{"formula": "Y2In", "sg": "P63/mmc", "case": "(11-20) surface, 5.3 Å film", "xc": "DFT-PBE", "calculated band gap [eV]": 0.00}
{"formula": "osbornite (titanium(III) nitride)", "case": "neutral N monovacancy (VN), periodic cell with 32 atoms", "xc": "DFT-PBE", "mean outward shift of the defect site's first shell of neighbours [Å]": 0.091, "largest shift of a host atom [Å]": 0.091}
{"formula": "MgSSe₄Zn₄", "sg": "#160", "case": "B dopant on a Zn site (site 2 of 4), 1 out of 12", "xc": "B3LYP+D3(BJ)", "calculated widest gap near the Fermi level [eV]": 1.656, "calculated gap between filled and empty levels [eV]": 0.000}
{"formula": "InLiO", "sg": "P4/mmm", "case": "(110) surface, 4.1 Å film", "xc": "DFT-PBE", "density of states within about 0.2 eV of the Fermi level [states/eV per atom]": 0.194}